Computed values

gas-phase dissociative ionization e⁻ + Me2C=CH2 → CH3C(CH)CH3 + H⁺ + 2 e⁻, parent molecule: isobutene / B2GP-PLYP-D3(BJ)//ωB97X-D3(BJ) (remark: this method's mean absolute error is over its lab check's limit) / thermochemical threshold at 0 K 18.30 eV
gas-phase electron-impact dissociative ionization e + ZnHF → ZnH⁺ + F + 2e / B2GP-PLYP-D3(BJ)//ωB97X-D3(BJ) (remark: not checked against measurements) / thermochemical threshold at 0 K 13.33 eV
gas-phase SnF4⁺ production via e⁻ + SnF4(PH3) → SnF4⁺ + PH3 + 2e⁻ / PBE0-D3(BJ)//ωB97X-D3(BJ) (remark: not checked against measurements) / thermochemical threshold at 0 K 14.45 eV
the gas-phase ion-pair formation e⁻ + NbO(NH2)2 → Nb(NH2)2⁺ + O⁻ + e⁻ / PBE0-D3(BJ)//ωB97X-D3(BJ) (remark: not checked against measurements) / thermochemical threshold at 0 K 12.55 eV